Fe2PtNi in I-4m2 by GGA-PBEsol → formation energy from the elements -0.10 eV atom⁻¹
ordered Mg0.5Hg0.5Se in Pmn21 by PET-OMAD-S (machine-learned potential) → formation energy from the elements -0.70 eV atom⁻¹
Fe10SnSi in C2/m by GGA-PBEsol → formation energy from the elements -0.03 eV atom⁻¹
ordered MoSe1.5Te0.5 in C2/m, sheet, 1L by vdW-DF-cx (remark: doubtful: it includes the strain energy of another functional's geometry) → formation energy from the elements -0.50 eV atom⁻¹
In2PSb in P21/m by GGA-PBEsol → formation energy from the elements 0.07 eV atom⁻¹
Ti5MoCu2 in I4/mmm by GGA-PBEsol → formation energy from the elements -0.07 eV atom⁻¹
BaIrRhGa5 in C2/m by GGA-PBEsol → formation energy from the elements -0.53 eV atom⁻¹
Ag2HgSI2 in Cmc21 by GGA-PBEsol → formation energy from the elements -0.30 eV atom⁻¹
PbAt2 in P63mc, sheet, 1L by HSE (remark: doubtful: it includes the strain energy of another functional's geometry) → formation energy from the elements -0.95 eV atom⁻¹
Ti3Pd4Sb4 in I-42m by r²SCAN → formation energy from the elements -0.67 eV atom⁻¹
ordered Sb2Se0.5Te2.5 in Imm2 by SevenNet-0 (machine-learned potential) → formation energy from the elements -0.05 eV atom⁻¹
η-TiNi3 in P63/mmc by r²SCAN → formation energy from the elements -0.47 eV atom⁻¹ [measured: formation enthalpy = -138.8 kJ/mol (298 K)]
Co2NiPt3Cu8 in C2 by r²SCAN (remark: doubtful: it includes the strain energy of another functional's geometry) → formation energy from the elements -0.02 eV atom⁻¹
WRu2Zn in Fm-3m by r²SCAN → formation energy from the elements -0.18 eV atom⁻¹
AuAgBiSe3 in P21/m by HSE (remark: doubtful: it includes the strain energy of another functional's geometry) → formation energy from the elements -0.11 eV atom⁻¹
Nb8Ru in I4/mmm by r²SCAN+SOC (remark: doubtful: it includes the strain energy of another functional's geometry) → formation energy from the elements -0.13 eV atom⁻¹